First-principles data

Task: estimate the rMS-RPBEl result for the (001) surface of AuSnSb (Pbca) (19.7 Å film).
Answer: vacuum work function 4.56 eV